Calculated properties

r2SCAN+rVV10 run on (11-20)-oriented ZrZn2ON2 surface (space group P3m1, no. 156) finished: IE (semilocal DFT) = 3.89 eV, E_vac − E_CBM (semilocal DFT) = 2.64 eV
Our DFT code (PBEsol) run on Si: silicon with 1 As, 1 F and 2 H added, and 2 Si removed, structure 240628 finished: ΔE vs. initial structure = -1.98 eV
r2SCAN+rVV10 run on InCl (space group P4/nmm, no. 129) finished: formation energy from the elements = -0.98 eV per atom [measured: InCl (P213): formation enthalpy -186.2 kJ/mol, or -0.9649 eV/atom (298.15 K)]
r2SCAN run on Zn26CaS27 (space group F-43m, no. 216) finished: mean atomic volume = 19.9 Å³/atom
VASP (PBE) run on NbN on 1.4 nm HfO2 and 0.8 nm SiO2, oxygen plane with 3 N, contact plane with 4 W, second plane with 4 C finished: Vth = 0.0743 V, log10 gate leakage = -1.78 A/cm², number of channel carriers per unit area = 9.66 10¹²/cm², effective work function (EWF) = 4.28 eV
r2SCAN run on Ta2Si (space group I4/mcm) finished: net magnetic moment μ = 0.00 Bohr magnetons per atom
Our DFT code (LDA) run on −3% strained C-terminated 3C-SiC(111) surface functionalized with ⅔ CN and ⅓ CH3 finished: E_graft = 0.715 eV per site, IE = 9.71 eV, electron affinity energy = 8.63 eV
r2SCAN run on Co3Sc2Si5 (space group C2/c, no. 15) finished: formation energy from the elements = -0.68 eV per atom
r2SCAN run on Pd2Zr2P3 (space group R-3m, no. 166) finished: formation energy from the elements = -1.08 eV per atom
r2SCAN+rVV10 run on BaPdAs (space group P63/mmc) finished: net magnetic moment μ = 0.00 Bohr magnetons per atom
VASP (PBE) run on Al4AsSb3/GaIn3As4 (anion first, ε = +1.6% in GaIn3As4) (remark: positive if it keeps its carrier in the second material) finished: valence band discontinuity = -0.0538 eV, ΔECB = 1.05 eV
r2SCAN+rVV10 run on TeClF5 (space group P1, no. 1) finished: electron density-of-states effective mass = 1.17 m0, electron effective mass in the lightest direction = 0.77 m0, largest principal value of the conduction-band effective mass tensor = 1.84 m0, energy separation to the next conduction band at the CBM = 5.00 eV, DOS effective mass md* for holes = 17.23 m0, minimum eigenvalue of the hole effective-mass tensor = 5.43 m0
r2SCAN run on SnCuCoTi (space group F-43m, no. 216) finished: density ρ = 8.41 g/cm^3, signed distance to the hull of all other phases (positive above) = 85 meV/atom, cohesive energy per atom = 4.34 eV per atom, D(EF) = 0.00 per eV per atom
PBEsol, at the ground state's structure run on YSF (space group P63mc, no. 186) finished: estimated depth of the Ce³⁺ 5d level below the conduction band edge = 0.35 eV
HSE06 run on Be7Te5Se2 (space group C2, no. 5) finished: calculated smallest valence-to-conduction band separation at the same k-point = 3.07 eV, density ρ = 4.92 g/cm^3, signed distance to the hull of all other phases (positive above) = 22 meV/atom
HSE06, with the vacuum from r2SCAN+rVV10 run on (10-14)-oriented HgAl2O7B2 surface (space group R32, no. 155) finished: ionization energy I from DFT-HSE06 = 8.45 eV, depth of the HSE06 conduction band minimum below the vacuum level = 4.20 eV